Crystal, Space group, Theory, Result
Zr6TaIr5, Cmmm, r²SCAN, orbital-resolved DOS at E_F for Zr 4d (eV⁻¹ per Zr atom) 0.40; orbital-resolved DOS at E_F for Ta 5d (eV⁻¹ per Ta atom) 0.54; orbital-resolved DOS at E_F for Ir 5d (eV⁻¹ per Ir atom) 0.48
Ca₂Pt₈Si, "Amm2, #38", r²SCAN, orbital-resolved DOS at E_F for Ca 3d (eV⁻¹ per Ca atom) 0.095; orbital-resolved DOS at E_F for Pt 5d (eV⁻¹ per Pt atom) 0.43; orbital-resolved DOS at E_F for Si 3p (eV⁻¹ per Si atom) 0.25
Ca₆Mg₅Al, "Immm, #71", r²SCAN, orbital-resolved DOS at E_F for Ca 3d (eV⁻¹ per Ca atom) 0.67; orbital-resolved DOS at E_F for Al 3p (eV⁻¹ per Al atom) 0.74
CaZn₂Sn₂, "P2₁/m, #11", r²SCAN, orbital-resolved DOS at E_F for Ca 3d (eV⁻¹ per Ca atom) 0.13; orbital-resolved DOS at E_F for Zn 3d (eV⁻¹ per Zn atom) 0.005; orbital-resolved DOS at E_F for Sn 5s (eV⁻¹ per Sn atom) 0.029; orbital-resolved DOS at E_F for Sn 5p (eV⁻¹ per Sn atom) 0.19
FeCu₄Au₅, "P4/mmm, #123", r²SCAN, orbital-resolved DOS at E_F for Fe 3d (eV⁻¹ per Fe atom) 0.89; orbital-resolved DOS at E_F for Cu 3d (eV⁻¹ per Cu atom) 0.094; orbital-resolved DOS at E_F for Au 5d (eV⁻¹ per Au atom) 0.11
TaMnP, Pnma, r²SCAN, orbital-resolved DOS at E_F for Ta 5d (eV⁻¹ per Ta atom) 0.58; orbital-resolved DOS at E_F for Mn 3d (eV⁻¹ per Mn atom) 0.70; orbital-resolved DOS at E_F for P 3p (eV⁻¹ per P atom) 0.080
ThCr2Si2-type BaCo2As2, I4/mmm, r²SCAN, orbital-resolved DOS at E_F for Ba 5d (eV⁻¹ per Ba atom) 0.45; orbital-resolved DOS at E_F for Co 3d (eV⁻¹ per Co atom) 0.81; orbital-resolved DOS at E_F for As 4s (eV⁻¹ per As atom) 0.021; orbital-resolved DOS at E_F for As 4p (eV⁻¹ per As atom) 0.32
Y₃Pd₂In₂, "Cmmm, #65", r²SCAN, orbital-resolved DOS at E_F for Y 4d (eV⁻¹ per Y atom) 0.67; orbital-resolved DOS at E_F for Pd 4d (eV⁻¹ per Pd atom) 0.11; orbital-resolved DOS at E_F for In 5s (eV⁻¹ per In atom) 0.033; orbital-resolved DOS at E_F for In 5p (eV⁻¹ per In atom) 0.35
La₃CuAl, "C2/m, #12", r²SCAN, orbital-resolved DOS at E_F for La 5d (eV⁻¹ per La atom) 0.94; orbital-resolved DOS at E_F for La 4f (eV⁻¹ per La atom) 0.11; orbital-resolved DOS at E_F for Cu 3d (eV⁻¹ per Cu atom) 0.073; orbital-resolved DOS at E_F for Al 3p (eV⁻¹ per Al atom) 0.38
V₈Cr₂Mn, "C2/m, #12", r²SCAN, orbital-resolved DOS at E_F for V 3d (eV⁻¹ per V atom) 1.01; orbital-resolved DOS at E_F for Cr 3d (eV⁻¹ per Cr atom) 0.68; orbital-resolved DOS at E_F for Mn 3d (eV⁻¹ per Mn atom) 0.52
LaCu₂GaSn, "P4/nmm, #129", r²SCAN, orbital-resolved DOS at E_F for Sn 5p (eV⁻¹ per Sn atom) 0.36
Cm₂AsSe, "R3̄m, #166", r2SCAN+rVV10, Cm 6d partial density of states at the Fermi level per eV per Cm atom 0.53; Cm 5f partial density of states at the Fermi level per eV per Cm atom 0.19; orbital-resolved DOS at E_F for As 4s (eV⁻¹ per As atom) 0.002; orbital-resolved DOS at E_F for As 4p (eV⁻¹ per As atom) 0.068; orbital-resolved DOS at E_F for Se 4p (eV⁻¹ per Se atom) 0.060
Pd₆Pt₃Cu, "P2₁/m, #11", r²SCAN, orbital-resolved DOS at E_F for Pd 4d (eV⁻¹ per Pd atom) 1.35; orbital-resolved DOS at E_F for Pt 5d (eV⁻¹ per Pt atom) 1.60; orbital-resolved DOS at E_F for Cu 3d (eV⁻¹ per Cu atom) 0.40
Hf₁₂InAl₃, "P4/mmm, #123", r²SCAN, orbital-resolved DOS at E_F for Hf 5d (eV⁻¹ per Hf atom) 0.83; orbital-resolved DOS at E_F for In 5s (eV⁻¹ per In atom) 0.020; orbital-resolved DOS at E_F for In 5p (eV⁻¹ per In atom) 0.26; orbital-resolved DOS at E_F for Al 3p (eV⁻¹ per Al atom) 0.24
Ba₄CrTa₃O₁₂, "Im3̄m, #229", r2SCAN+U, orbital-resolved DOS at E_F for Ba 5d (eV⁻¹ per Ba atom) 0.038; orbital-resolved DOS at E_F for Cr 3d (eV⁻¹ per Cr atom) 0.16; orbital-resolved DOS at E_F for Ta 5d (eV⁻¹ per Ta atom) 0.85; orbital-resolved DOS at E_F for O 2p (eV⁻¹ per O atom) 0.051
Ni₂P, "Pnma, #62", r²SCAN, orbital-resolved DOS at E_F for Ni 3d (eV⁻¹ per Ni atom) 0.69; orbital-resolved DOS at E_F for P 3p (eV⁻¹ per P atom) 0.39